Simulation summary

When Mg2Hg4Se5Te (P3m1) (on the lattice of Mg2Cd4Se5Te) is calculated with HISS, the calculated band gap Eg is 0.39 eV.

When Ca2Ir2AlSi (P4mm) is calculated with HSE, the calculated band gap Eg is 0.00 eV.

When BiScO3 (R-3) is calculated with HSE06+D3(BJ), the calculated band gap Eg is 3.50 eV.

We ran r²SCAN on InGaAl2N4 (P-42m) (+2.4% (110) biaxial strain) and found that its calculated band gap Eg is 2.00 eV.